Simulation summary

optB88-vdW//rev-vdW-DF2 gives RuO_ad → Ru_ad + O_ad on RuAl (110) (Al/Ru termination) (remark: the same calculation in rev-vdW-DF2 missed its lab check) a reaction barrier measured from the adsorbed reactant of 0.16 eV.
RPBE//rev-vdW-DF2 gives the reaction Ir(hfac)(CO)2* → Ir(CF3C(O)CC(CF3)O)(CO)2* + H* on Ir(111) precovered with 1.2 hfac per nm² (1.61 nm² cell, hfac: hexafluoroacetylacetonate) a reaction barrier measured from the adsorbed reactant of 1.70 eV, a TS energy vs. gas-phase reactant of 1.21 eV and a transition-state destabilisation relative to the clean surface, both energies referenced to the gas (positive = less stable) of 0.28 eV.
RPBE//rev-vdW-DF2 gives the reaction Ru(cymene)(tmm)* → Ru(CH2C(CH)CH2)(cymene)* + H* on Ru(0001) precovered with 3.8 NH per nm² (1.59 nm² cell, cymene: p-cymene, tmm: trimethylenemethane) (remark: the reactant is unbound in this method, so this means little; the top lies below the separated reactants or products) a reaction barrier measured from the adsorbed reactant of -0.30 eV.
rev-vdW-DF2 gives the reaction SiHCl3* → SiCl3* + H* on Si-terminated CoSi2(111) precovered with 2.7 Me-amd per nm² (1.49 nm² cell, Me-amd: N,N'-dimethylacetamidinate) (remark: this method missed its lab check on clean surfaces' barriers; the layer has a lower arrangement that the search missed; the barrier may be too low, as DFT didn't follow the whole path) a reaction barrier measured from the adsorbed reactant of 0.42 eV and a TS energy vs. gas-phase reactant of 0.00 eV.
RPBE//rev-vdW-DF2 predicts that the reaction MoHCp(CO)3* → MoH(CO)3* + (Cp)* on Mo(110) precovered with 9.1 NH per nm² (cell cross-section 1.75 nm^2) (remark: an adsorbed state may be short-lived; it may split as it lands; the layer has a lower arrangement that the search missed; the barrier may be far too high, as the path may not begin at the reactant's lowest pose; only an estimate, as no saddle converged) has a reaction barrier measured from the adsorbed reactant of 2.92 eV.